When the reaction Ru(acac)2(CO)2* → Ru(acac)2(CO)* + CO* on Ru(0001) precovered with 5.7 CO per nm² (1.59 nm² cell, acac: acetylacetonate) is calculated with harmonic transition-state theory on RPBE//rev-vdW-DF2 (remark: any barrier to entering the layer is left out; may be too fast, as any rise to the separated fragments isn't counted), the log10 of the reaction probability per collision from the gas (300 °C, if the layer doesn't block it) is -29.4. We ran harmonic transition-state theory on rev-vdW-DF2 on MoCl4(ads) → MoCl3(ads) + Cl(ads) on MoSi2(112) (tetragonal, Si termination, I precoverage 5.6 nm⁻²) (supercell area of 1.24 nm²) (remark: this method missed its lab check on clean surfaces' barriers; the barrier may be too high, as the path starts above the reactants' lowest state; the saddle has no imaginary mode on a rigid slab; the surface itself rearranges; the layer rearranges into a higher form than its reference, and a lower one may exist; the search may have missed a lower arrangement of the layer; may be too fast, as any rise to the separated fragments isn't counted) and found that its log10 of the reaction probability per collision from the gas (300 °C, if the layer doesn't block it) is -7.5. When the reaction Ru(Me-amd)2(CO)2* → Ru(Me-amd)(CO)2* + Me-amd* on Al-terminated RuAl(100) precovered with 1.9 Me-amd per nm² (1.61 nm² cell, Me-amd: N,N'-dimethylacetamidinate) is calculated with harmonic transition-state theory on RPBE//rev-vdW-DF2 (remark: any barrier to entering the layer is left out; DFT didn't follow the whole path; may be too fast, as any rise to the separated fragments isn't counted), the log10 of the reaction probability per collision from the gas (300 °C, if the layer doesn't block it) is -26.3. We ran harmonic transition-state theory on RPBE//rev-vdW-DF2 on Ir(CH2CHCH2)(CO)3(ads) → Ir(CH2CCH2)(CO)3(ads) + H(ads) on Ir(211) at a CO precoverage of 7.7 nm⁻² (supercell area of 1.82 nm²) (remark: may be too fast, as any rise to the separated fragments isn't counted) and found that its log10 of the reaction probability per collision from the gas (300 °C, if the layer doesn't block it) is -18.0. When the reaction Mo(acac)3* → Mo(acac)2* + acac* on Mo(110) precovered with 8.0 CO per nm² (1.75 nm² cell, acac: acetylacetonate) is calculated with harmonic transition-state theory on rev-vdW-DF2 (remark: this method missed its lab check on clean surfaces' barriers; a lower path may have been missed; any barrier to entering the layer is left out; may be too fast, as any rise to the separated fragments isn't counted), the log10 of the reaction probability per collision from the gas (300 °C, if the layer doesn't block it) is 0.0. We ran harmonic transition-state theory on r²SCAN+rVV10//rev-vdW-DF2 on the reaction Al(C2H5)3* → Al(C2H5)2* + C2H5* on Al/Co-terminated CoAl(110) precovered with 4.4 C2H5 per nm² (0.91 nm² cell) (remark: the same calculation in rev-vdW-DF2 missed its lab check on clean surfaces' barriers; the layer rearranges into a higher form than its reference, and a lower one may exist; getting through the layer probably has a higher barrier; the slab's lower magnetic state isn't used; may be too fast, as any rise to the separated fragments isn't counted) and found that its log10 of the reaction probability per collision from the gas (300 °C, if the layer doesn't block it) is -6.0. When the reaction Cu(P(CH3)3)(Cp)* → Cu(cyclo[CCHCHCHCH])(P(CH3)3)* + H* on Al-terminated θ-CuAl2(001) precovered with 3.3 (Cp) per nm² (supercell area of 1.83 nm²) is calculated with harmonic transition-state theory on RPBE//rev-vdW-DF2 (remark: the surface itself rearranges; the layer rearranges into a higher form than its reference, and a lower one may exist; the search may have missed a lower arrangement of the layer; any barrier to entering the layer is left out; may be too fast, as any rise to the separated fragments isn't counted), the log10 of the reaction probability per collision from the gas (300 °C, if the layer doesn't block it) is -29.8. When the reaction SiH3N(CH3)2* → SiH2N(CH3)2* + H* on Si-terminated NbSi2(10-12) precovered with 13.7 Si per nm² (1.53 nm² cell) is calculated with harmonic transition-state theory on rev-vdW-DF2 (remark: this method missed its lab check on clean surfaces' barriers; the layer has a lower arrangement that the search missed; the barrier may be too high, as the path starts above the reactants' lowest state; may be too fast, as any rise to the separated fragments isn't counted), the log10 of the reaction probability per collision from the gas (300 °C) is -4.5. When the reaction Al(CH3)3* → Al(CH3)2* + CH3* on Al/Ni-terminated NiAl(110) precovered with 1.2 dmap per nm² (1.64 nm² cell, dmap: 1-dimethylamino-2-propoxide) is calculated with harmonic transition-state theory on RPBE//rev-vdW-DF2 (remark: counts from the reactant's rearranged layer; the top may be too high, as its layer is in a higher form than the reactant's; the search may have missed a lower arrangement of the layer; may be too fast, as any rise to the separated fragments isn't counted), the log10 of the reaction probability per collision from the gas (300 °C, if the layer doesn't block it) is -11.5. When the reaction N2H4* → 2 NH2* on Rh(111) precovered with 2.5 Me-amd per nm² (1.57 nm² cell, Me-amd: N,N'-dimethylacetamidinate) is calculated with harmonic transition-state theory on RPBE//rev-vdW-DF2 (remark: any barrier to entering the layer is left out), the log10 of the reaction probability per collision from the gas (300 °C, if the layer doesn't block it) is -9.9. When the reaction HCl* → Cl* + H* on Ru/Si-terminated CsCl-type RuSi(110) precovered with 3.1 Cl per nm² (0.97 nm² cell) is calculated with harmonic transition-state theory on RPBE//rev-vdW-DF2 (remark: any barrier to entering the layer is left out), the log10 of the reaction probability per collision from the gas (300 °C, if the layer doesn't block it) is -4.8. When SiH3Cl* → SiH2Cl* + H* on Si-terminated C54-TiSi2(111) with 8.8 Br/nm² preadsorbed (supercell area of 1.36 nm²) is calculated with harmonic transition-state theory on optB88-vdW//rev-vdW-DF2 (remark: the same calculation in rev-vdW-DF2 missed its lab check on clean surfaces' barriers; the layer has a lower arrangement that the search missed; the barrier may be too high, as the path starts above the reactants' lowest state; the surface itself rearranges; counts from the reactant's rearranged layer; the top may be too high, as its layer is in a higher form than the reactant's; the search may have missed a lower arrangement of the layer; may include a further rebuilding of the surface; the layer is metastable), the log10 of the reaction probability per collision from the gas (300 °C, if the layer doesn't block it) is -17.8.